{"formula": "SrBa5S5O", "sg": "Cm", "xc": "SevenNet-0 (machine-learned potential)", "Hill shear modulus [GPa]": 20.26, "Young's modulus (Voigt–Reuss–Hill average) [GPa]": 49.21, "ω_max(Γ) of the simulation cell [1/cm]": 254.8, "energy relative to the composition-weighted average of Ba5SrO6 and Ba5SrS6 in their C2/m forms [meV/atom]": 47.13, "ν_H": 0.214, "aggregate compressional wave velocity V_P [km/s]": 3.626}
{"formula": "ZnBa2O3", "sg": "C2/c", "case": "substitutional platinum on the zinc site, substituted fraction x = 1/4", "xc": "MACE-MPA-0+D3(BJ) (machine-learned potential)", "substitution energy [eV]": 3.10}